Simulation summary

compound  space group  system  theory  remark  result
β-Ga2O3  C2/m  N–Ga defect pair (N_O–Ga_i), charge +1, spin 1/2, on the O site with 3 Ga at a mean 1.87 Å, about Cs symmetry, nucleus: O with 3 Ga at 1.84 to 1.98 Å, 3.08 Å from the atom with the most spin, mean of 2 alike  DD-PBE0 on HSE06 geometries  this charge is never the stable one  isotropic ¹⁷O hyperfine coupling a -77.7 MHz; axial ¹⁷O hyperfine coupling b (A∥ = a + 2b) -12.0 MHz; quadrupole coupling eQVzz/h of ¹⁷O 5.90 MHz; net spin on the atom (in its Voronoi cell) 0.077 electrons
surface-fluorinated (-111)-oriented monoclinic HfO2 (fluorine areal density 18.3 nm⁻²)  -  C atom (bonded to 3 H and C; C-C 1.50 Å) of intact adsorbed Si(OEt)4, θ = 0.76 nm⁻²  r²SCAN ΔSCF on r²SCAN+rVV10 geometries  not checked against measurements; the surface is metastable, as it has a lower form; a bond of the surface opens  core-level C 1s binding-energy shift (relative to C bonded to 3 H and C in gaseous Si(OEt)4) 0.64 eV; initial-state part of the C 1s shift (relative to C bonded to 3 H and C in gaseous Si(OEt)4) 1.37 eV; final-state (screening) part of the C 1s shift (relative to C bonded to 3 H and C in gaseous Si(OEt)4) -0.73 eV
α-Al2O3  R-3c  Cl on O's site, net spin 1 μB at charge 0 and 0 μB at charge -1  DD-r²SCAN  one charge is never the lowest (negative U); such barriers missed their lab check, and real ones can be far lower  classical capture barrier from the configuration-coordinate curves (electron capture at charge 0) 0.01 eV; Marcus capture barrier (electron capture at charge 0) 0.01 eV
glassy As2Se3  -  one HF molecule, most favorable site in one cell, center to nearest glass atom 2.83 Å before insertion, shortest contact after insertion 2.12 Å for H–Se  r²SCAN on r²SCAN+rVV10 geometries  not checked against measurements; a learned potential made the glass  solution energy (from the free gas, negative if bound) -0.38 eV